| Formula | Case | Theory | Remark | ΔE_ads for the molecularly adsorbed state (negative = stable) [eV] |
|---|---|---|---|---|
| amorphous SiO2 with 4.1 OH per nm², carrying the product of O-H* + MoOF4 → O-MoOF3* + HF | H2 adsorbed, 1.45 nm² cell | ωB97M-V//r2SCAN+rVV10 | not checked against measurements; one patch of a glass that a learned potential made; the slab has a lower form | -0.11 |